r²SCAN+rVV10 predicts that a surface N atom (bonded to 2 H, and to C of the adsorbate; accepting an H bond from N; 0.7 Å above the adsorbate-free surface's top heavy atom) beside reacted W(CO)6 (turned into C6H2NO6W (with NH2 from the slab, on Si)) on β-Si3N4(0001) with 6.0 NH2 and 6.0 NH per nm² (coverage 0.67 per nm²) (remark: other products may be lower) has a d_min(N–H) of 1.00 Å, a maximum bond distance r_max(N–H) of 1.01 Å, a r(N_surf–C_ads) of 1.32 Å and an acceptor···H separation in the H bond accepted from N–H of 2.36 Å.